crystal; space group; functional; remark; alloy formation enthalpy from the P3m1 parent compounds GaAlP2 and InAlP2 [meV per atom]
In2GaAl3P6; P31m; PBE+D3(BJ); doubtful: it includes the strain energy of another functional's geometry; -4.954